{"compound": "CaO2", "space_group": "Pna21", "system": "(010)-oriented surface, 5.4 Å slab", "method": "TM", "remark": "doubtful: it includes the strain energy of another functional's geometry", "surface energy [J/m²]": 1.52}
{"compound": "Ca4GeP", "space_group": "P4/mmm", "method": "TASK", "density of states within about 0.4 eV of the Fermi level [states/eV per atom]": 0.310}
{"compound": "Y2RhSn", "space_group": "P21/m", "system": "(100)-oriented surface, 11.6 Å slab", "method": "HISS", "calculated band gap [eV]": 0.00}
{"compound": "IrCo2NiAl4", "space_group": "R-3m", "method": "GGA-PBEsol", "density of states within about 0.4 eV of the Fermi level [states/eV per atom]": 0.462, "spin polarisation near the Fermi level [%]": 2.53, "largest spin moment on one atom [μB]": 0.483}
{"compound": "Mg2SnSiP4", "space_group": "I-4", "system": "(100)-oriented surface, 14.5 Å slab", "method": "HSE", "surface energy [J/m²]": 1.01}
{"compound": "Sc5Cu4Al", "space_group": "P4/mmm", "system": "(110)-oriented surface, 9.1 Å slab", "method": "HSE", "work function [eV]": 3.70}
{"compound": "K3HfTa2O9", "space_group": "P-3m1", "system": "C_i^× defect, 45-atom supercell", "method": "r²SCAN", "largest shift of a host atom [Å]": 0.639}
{"compound": "H-phase Ti2AlC", "system": "Se_C defect, 1-in-8 replacement", "method": "r²SCAN", "density of states within about 0.4 eV of the Fermi level [states/eV per atom]": 0.426}
{"compound": "LiTl2SbCl6", "space_group": "C2/m", "system": "Ge_Sb defect, 1-in-4 replacement", "method": "r²SCAN", "substitution energy [eV]": 0.81}
{"compound": "SrThBr6", "space_group": "Pmma", "system": "sheet, 1L nanosheet", "method": "HSE06+D3(BJ)", "calculated band gap [eV]": 3.82}
{"compound": "BaVNiAsP", "space_group": "C2221", "method": "r²SCAN", "magnetic moment [μB per atom]": 0.21}
{"compound": "Cu2SiSe3", "space_group": "Imm2", "system": "(010)-oriented surface, 11.5 Å slab", "method": "GGA-PBEsol", "density of states within about 0.2 eV of the Fermi level [states/eV per atom]": 0.082}